First-principles data

Ti3NbCo4Ni2Al2 (Cm) was studied in LDA (remark: doubtful: it includes the strain energy of another functional's geometry), where its enthalpy of mixing ΔH_mix from the Cmmm end members Ti2Co2NiAl and Nb2Co2NiAl equals 18.60 meV atom⁻¹.

Within PBEsol, TiNb3Co4Ni2Al2 (Cm) (remark: doubtful: the cell and its end members may not have kept one structure) is found to have an enthalpy of mixing ΔH_mix from the Cmmm end members Ti2Co2NiAl and Nb2Co2NiAl of 16.71 meV atom⁻¹.